Computed values

Formula & Case & Method & Remark & Result \\
\hline
a 4-atom Mo cluster on α-cristobalite SiO2(101) with 4.9 Cl per nm² & lowest form found, unreacted with the surface & r²SCAN+rVV10 & this method missed its lab check; a much lower form may have been missed; rests on an intact structure that is metastable against reacting with the surface & cluster binding energy per atom vs. separated adatoms on the surface (positive = bound) 2.14 eV; detachment energy of one atom to an isolated adatom 4.32 eV; energy per metal atom referenced to the bulk phase of the metal 3.61 eV; E$_{bind}$ per atom, free-atom reference (positive = stable) 2.38 eV; splitting energy into 2-atom + 2-atom adsorbed clusters 3.53 eV \\
3-atom Rh cluster on CH$_3$-terminated Si(111), with one CH$_3$ per top-layer Si atom & lowest-energy geometry found, no chemical reaction with the support & rev-vdW-DF2 & the same calculation in r2SCAN+rVV10 missed its lab check; may include a change of the surface itself; an atom lies within the surface; includes the cost of raising sunken adatoms to the surface & cluster binding energy per atom vs. separated adatoms on the surface (positive = bound) -2.08 eV \\
a 4-atom Ag cluster on bare θ-TaN(0001), ending in Ta & lowest form found, unreacted with the surface & GGA-PBEsol & the same calculation in r2SCAN+rVV10 missed its lab check & cluster binding energy per atom vs. separated adatoms on the surface (positive = bound) 0.07 eV; detachment energy of one atom to an isolated adatom 0.13 eV; energy per metal atom referenced to the bulk phase of the metal -0.39 eV; E$_{bind}$ per atom, free-atom reference (positive = stable) 3.48 eV; splitting energy into 2-atom + 2-atom adsorbed clusters 0.22 eV \\
cobalt cluster (n = 6) on a bare NiAl(110) substrate & lowest-energy geometry found, no chemical reaction with the support & r²SCAN+rVV10 & this method missed its lab check & cluster binding energy per atom vs. separated adatoms on the surface (positive = bound) 0.29 eV; detachment energy of one atom to an isolated adatom 0.53 eV; E$_{bind}$ per atom, free-atom reference (positive = stable) 3.94 eV; splitting energy into 4-atom + 2-atom adsorbed clusters 0.88 eV; splitting energy into 3-atom + 3-atom adsorbed clusters 1.13 eV \\
a 2-atom Ru cluster on monolayer WSe2 & lowest form found, unreacted with the surface & HSE06+D3(BJ)//r²SCAN+rVV10 & the same calculation in r2SCAN+rVV10 missed its lab check; rests on an intact structure that is metastable against reacting with the surface; the flat form isn't level & cluster binding energy per atom vs. separated adatoms on the surface (positive = bound) 0.21 eV; detachment energy of one atom to an isolated adatom 0.43 eV; E$_{bind}$ per atom, free-atom reference (positive = stable) 2.37 eV \\
Ir_6 on TiN(111):O, with O in all sites of the next N layer & lowest-energy geometry found, no chemical reaction with the support & RPBE & the same calculation in r2SCAN+rVV10 missed its lab check; rests on an intact structure that is metastable against reacting with the surface; an idealized termination & cluster binding energy per atom vs. separated adatoms on the surface (positive = bound) 3.08 eV; detachment energy of one atom to an isolated adatom 4.40 eV; splitting energy into 3-atom + 3-atom adsorbed clusters 5.30 eV \\
cluster of 3 Ni atoms on the clean β-Si$_3$N$_4$(0001) surface & lowest-energy geometry found, no chemical reaction with the support & r²SCAN+rVV10 & this method missed its lab check; its magnetic state differs between methods; the surface is metastable, as it has a lower form & cluster binding energy per atom vs. separated adatoms on the surface (positive = bound) 0.12 eV; detachment energy of one atom to an isolated adatom 0.32 eV; energy per metal atom referenced to the bulk phase of the metal 0.26 eV; E$_{bind}$ per atom, free-atom reference (positive = stable) 4.58 eV \\
a 2-atom W cluster on Ru(0001), with a quarter layer of O in hcp hollows (2×2) & lowest form found, including any reaction with the surface & GGA-PBEsol & the same calculation in r2SCAN+rVV10 missed its lab check; it reacts with the surface, and a lower structure may well be missing & cluster binding energy per atom vs. separated adatoms on the surface (positive = bound) 0.87 eV; energy per metal atom referenced to the bulk phase of the metal -0.10 eV; E$_{bind}$ per atom, free-atom reference (positive = stable) 9.25 eV \\